Computed values

HISS run on O_i near the Al2O3/GaN(0001) interface, 5.4 Å into the GaN from interface 2, the N face, (000-1), of GaN against Al2O3, bonded to 4 Ga at charge +2, bonded to 2 Ga + 1 N at charge 0, Fermi level at the VBM of GaN, against O2 molecules (remark: one site in one model; not checked against measurements) finished: formation energy (charge 0) = 1.75 eV
HSE06 run on O vacancy near the interface of HfO2/SiO2 on Si(110), 0.1 Å into the amorphous HfO2 from interface 2, the first interface of SiO2 with HfO2, at a site bonded to 2 Hf + 1 Si, Fermi level at the VBM of Si, against O2 molecules (remark: one site in one model; not checked against measurements) finished: formation energy (charge +1) = 5.45 eV, formation energy (charge 0) = 6.23 eV
HISS run on H interstitial near the amorphous Y2O3/amorphous SiO2 interface, 5.6 Å into the amorphous Y2O3 from interface 2, bonded to 1 O + 1 Y at charge +1, bonded to 4 Y at charge -2, Fermi level at the VBM of amorphous Y2O3, against H2 molecules (remark: one site in one model; the H stays a proton, with its electrons on the stack's own atoms; not checked against measurements) finished: formation energy (charge 0) = 1.10 eV
RPBE//rev-vdW-DF2 run on Al(iPr-amd)I adsorbed on Al/Cu-terminated θ-CuAl2(101), iPr-amd: N,N'-diisopropylacetamidinate (remark: the same calculation in rev-vdW-DF2 missed its lab check) finished: formation energy (against Al(s), CH4(g), NH3(g), HI(g) and H2(g)) = 6.68 eV